Calculated properties

Within LDA, TlCuO2 [R-3m] is found to have a lowest optical phonon at the zone centre (negative if imaginary) of 107.0 cm⁻¹.